Computed values

In₅AlP₄Sb₂ (Pmm2, No. 25), neutral antisite Al on the Sb sublattice, 24-site supercell, all Δμ = 0 relative to the elemental phases; GGA-PBEsol (remark: doubtful); E_f 1.75 eV
Sc₄Pt₂AgCu (R3̄m, No. 166), neutral antisite Ag on the Cu sublattice, 32-site supercell, all Δμ = 0 relative to the elemental phases; MACE-MPA-0 (machine-learned potential); E_f 0.08 eV